LDA gives Pb2HgS2Br2 (C2/m) (remark: doubtful: it includes the strain energy of another functional's geometry) a ΔEf of -0.71 eV/atom.